{"compound": "reaction Ru(chd)(CO)3* + O* → Ru(cyclo[CH2CHCHCHCHCH])(CO)3* + OH* on Ru(0001) precovered with 5.0 O per nm²", "system": "1.59 nm² cell, chd: 1,3-cyclohexadiene", "method": "rev-vdW-DF2", "remark": "this method missed its lab check on clean surfaces' barriers; the clean surface's cell may differ in width", "transition-state destabilization relative to the clean surface, both energies referenced to the gas (positive = less stable) [eV]": 0.97}